compound, theory, remark, migration barrier of the pair of substitutional W and a vacancy on Mo sites (along [001]) [eV], migration barrier of the pair of substitutional W and a vacancy on Mo sites (along [1-30]) [eV], migration barrier of the W interstitial or interstitialcy (along [001]) [eV], migration barrier of the W interstitial or interstitialcy (along [1-30]) [eV]
W diffusion along the Σ5 (310)[001] symmetric tilt grain boundary in bcc Mo, RPBE, the same calculation in r2SCAN missed its lab check, 1.42, 1.58, 0.84, 1.26